Calculated properties

bare AlN(10-10) surface, band of the Si-N stretch of N bonded to three Al and Si (mixed with the symmetric Al-N stretch of N bonded to three Al and Si; skeletal bend at Al bonded to four N; one mode per cell) at the reacting site after the step SiMe3(NMe2) → SiMe3* + NMe2*, 0.9 nm² surface cell
functional: PBEsol
remark: the product may have lower forms
harmonic wavenumber: 771 cm-1

hexagonal La2O3 [P-3m1], Al on La's site next to interstitial H, charge -1, Cs symmetry, local vibrational mode: the highest of 7
functional: RPBE at r2SCAN's lattice
harmonic wavenumber (70-site cell, one k-point): 1036 cm-1

zincblende zinc telluride, nitrogen–vacancy complex (N(Te)–V(Te)), charge +1, Cs symmetry, local vibrational mode: the 2nd highest of 6 found about its light atoms
functional: r²SCAN
remark: the structure may be metastable in r2SCAN; further local modes may be missing
harmonic wavenumber: 517 cm-1
harmonic wavenumber (64-site cell, one k-point): 519 cm-1
harmonic wavenumber (¹⁵N in place of ¹⁴N at the defect's N): 501 cm-1

Ru(0001), with a quarter layer of O in hcp hollows (2×2), band of the Mo-O stretch of O bonded to Mo (one mode per cell) at the reacting site after the step MoO2Cl2 → MoO2Cl* + Cl*, 1.0 nm² cell
functional: PBEsol
remark: such values missed their lab check in r2SCAN+rVV10; the product may have lower forms
harmonic wavenumber: 967 cm-1

ferroelectric orthorhombic hafnia, carbon–magnesium complex (C(O)–Mg(Hf)), charge +1, at a 3-fold site of O, C1 symmetry, local vibrational mode: the 2nd highest of 2, an asymmetric O-C-O stretch
functional: HSE06 at r2SCAN's lattice
remark: its lab check passed, but had no case like this
harmonic wavenumber: 955 cm-1

bixbyite indium(III) oxide [Ia-3], tungsten–oxygen complex (W(In)–O(i)), charge +1, C1 symmetry, local vibrational mode: the highest of 5, mainly a stretch of W-O
functional: RPBE at r2SCAN's lattice
remark: its lab check passed, but had no case like this
harmonic wavenumber: 836 cm-1

hydroxylated alpha-Al2O3 (0001) carrying 15.3 × 10¹⁴ bridging OH/cm², band of the bend of OH bonded to two Al (mixed with the rock of CH3 bonded to Si; the lower in wavenumber of 2 such; 2 modes per cell) at the reacting site before the step O-H* + O-SiMe2(NMe2)* → (O)2SiMe2* + HNMe2 (earlier: SiMe2(NMe2)2 binds at O-H and loses NMe2 as HNMe2), 1.4 nm² surface cell
functional: rev-vdW-DF2
remark: such values missed their lab check in r2SCAN+rVV10
harmonic wavenumber (intensity-weighted mean): 831 cm-1

wurtzite gallium nitride [P6_3mc], boron–nitrogen complex (B(Ga)–N(i)), charge +3, Cs symmetry, local vibrational mode: the 11th highest of 13, in a phonon gap
functional: r²SCAN
remark: its lab check passed, but had no case like this
harmonic wavenumber: 377 cm-1
harmonic wavenumber (¹⁵N in place of ¹⁴N at the defect's N): 375 cm-1
harmonic wavenumber (¹⁰B in place of ¹¹B at the defect's B): 379 cm-1

rutile germania, nitrogen–hydrogen complex (N(O)–H(i)), charge 0, Cs symmetry, local vibrational mode: the highest of 3, mainly a stretch of N-H
functional: RPBE at r2SCAN's lattice
harmonic wavenumber: 3327 cm-1

hydroxylated monoclinic ZrO2(001), with 7.5 bridging OH per nm², gain peak (mostly the O-H stretch of hydrogen-bonded OH bonded to two Zr; the higher in wavenumber of 2 such) in the infrared difference spectrum (after less before, reacting groups only, field normal to the surface, 20 cm-1 line width) of the step O-H* + SiMe3(NMe2) → O-SiMe3* + HNMe2, 1.1 nm² cell
functional: r2SCAN+rVV10
remark: such values missed their lab check in r2SCAN+rVV10; the product may have lower forms
harmonic wavenumber: 3420 cm-1

α-cristobalite SiO2(101) slab bearing 4.9 single silanols (≡Si-OH) per square nanometer of surface, gain peak (mostly the C-O stretch of CO bonded to Ru) in the infrared difference spectrum (after less before, reacting groups only, field normal to the surface, 20 cm-1 line width) of the step O-H* + RuCpEt(CO)2 → O-Ru(C5H5)(CO)2* + C2H6, 1.6 nm² surface cell
functional: r2SCAN+rVV10
remark: such values missed their lab check in r2SCAN+rVV10; the product may have lower forms
harmonic wavenumber: 2035 cm-1

cubic yttria, silicon–silicon complex (Si(Y)–Si(Y)), charge +2, C1 symmetry, local vibrational mode: the highest of 8
functional: r²SCAN
remark: its lab check passed, but had no case like this
harmonic wavenumber: 854 cm-1
harmonic wavenumber (³⁰Si in place of ²⁸Si at both of the defect's Si): 845 cm-1
harmonic wavenumber (¹⁸O in place of ¹⁶O at an O 1.66 Å from the defect's Si): 840 cm-1

bare Mo(110), gain peak (mostly the symmetric C-H stretch of CH3 bonded to Al) in the infrared difference spectrum (after less before, reacting groups only, field normal to the surface, 20 cm-1 line width) of the step AlMe2(OiPr) → AlMe(OiPr)* + Me*, 1.1 nm² cell
functional: r2SCAN+rVV10
remark: such values missed their lab check in r2SCAN+rVV10; the product may have lower forms
harmonic wavenumber: 3003 cm-1

amorphous InGaZnO4 with 6.9 OH per nm², band of the bend of OH bonded to two Zn (the lower in wavenumber of 2 such; one mode per cell) at the reacting site before the step O-H* + O-SiH2(NHtBu)* → (O)2SiH2* + tBuNH2 (earlier: SiH2(NHtBu)2 binds at O-H and loses NHtBu as tBuNH2), 1.2 nm² cell
functional: r2SCAN+rVV10
remark: such values missed their lab check in r2SCAN+rVV10; one small patch, and a learned potential made the glass; less sure, as it couples to atoms that were held
harmonic wavenumber: 717 cm-1
harmonic wavenumber with D in place of H: 526 cm-1

NH2/NH-terminated β-Si3N4(0001) (6.0 NH2 nm⁻², 6.0 NH nm⁻²), band of the skeletal bend at C bonded to three C and Ru (2 modes per cell) at the reacting site after the step Ru(dmbd)(CO)3 → Ru(dmbd)(CO)2* + CO (dmbd = 2,3-dimethylbutadiene), 1.5 nm² surface cell
functional: rev-vdW-DF2
remark: such values missed their lab check in r2SCAN+rVV10; the product may have lower forms
harmonic wavenumber (intensity-weighted mean): 427 cm-1

H–Si(100)(2×1) with one Si–H bond per dimer atom, band of the skeletal bend at CH bonded to two C (the lower in wavenumber of 2 such; one mode per cell) at the reacting site after the step Si-H* + CoCp2 → Si-C5H5* + CoH(C5H5), 1.2 nm² surface cell
functional: rev-vdW-DF2
remark: the product may have lower forms
harmonic wavenumber: 559 cm-1